BaAl2ZrO6 [P21/c] (-2.4% biaxial strain in the (001) plane) was studied in PBEsol, where its harmonic mean of the directional hole effective masses equals 1.380 m₀, its energy relative to the unstrained structure equals 9.155 meV/atom and its avg. in-plane stress (+ = tension) equals -4.381 GPa.

Within PBEsol, Mg3S2Se4Zn3 [P3m1] (under 4 GPa pressure) is found to have a harmonic mean of the directional hole effective masses of 0.403 m₀.

Within PBEsol, AgAl2LiTe4 [I-4] is found to have a harmonic mean of the directional hole effective masses of 0.371 m₀.

HSScSe [Cmc2_1] (biaxially strained by +2% in the (010) plane) was studied in HSE06+D3(BJ) (remark: doubtful), where its harmonic mean of the directional hole effective masses equals 0.532 m₀.

Within r2SCAN, a sheet of GeBiSbTe4 is found to have a harmonic mean of the directional hole effective masses of 0.473 m₀.

BaF2 [P63/mmc] (at 16 GPa) was studied in r2SCAN+D3(BJ), where its harmonic mean of the directional hole effective masses equals 1.939 m₀ and its median photon energy hν for optical transitions equals 14.30 eV.

C6H4F8N2O6 [P-1] (uniaxial strain ε = -0.5% along [100]) was studied in r2SCAN+D3(BJ) (remark: doubtful), where its harmonic mean of the directional hole effective masses equals 5.866 m₀.

Within EV93, HgMgTe4Zn2 [Amm2] is found to have a harmonic mean of the directional hole effective masses of 0.204 m₀.